DFT results

According to DFT-r2SCAN, cubic Ni$_{7}$Ru in Fm-3m has a calculated bandgap energy of 0.00 eV.